compound	space group	theory	computed band-gap energy [eV]
Ca3InP	C2/m, #12	hybrid DFT (HSE06)	0.00